Compound & Theory & Remark & Result \\
\hline
adjacent substitutional iron (on the molybdenum site) and oxygen (on the sulfur site) in free-standing monolayer 2H-MoS2 & rev-vdW-DF2 & not checked against measurements & formation energy when neutral (from bcc Fe, O2 gas, bcc Mo and α-S) 1.87 eV \\
S on Se's site beside a vacancy of Se in the same plane in free-standing monolayer 2H-WSe2 & HSE06 & not checked against measurements & formation energy when neutral (from α-S and solid Se) 2.53 eV \\